Computed values

ordered Ga₀.₅Al₀.₅N (Cm), uniaxial strain ∥ [100]: +0.75%
functional: GGA-PBEsol
εs: 9.6

RbAlTe₂ (C2/c), same cell size and shape as CsAlTe₂
functional: r2SCAN+D3(BJ)
εs: 9.7

Sr₂HfPtO₆ (C2/m), under biaxial strain of -1.5% in the (001) plane
functional: r2SCAN meta-GGA
εs: 16.9

Li₅HF₄ (R3̄m)
functional: r2SCAN meta-GGA
εs: 9.1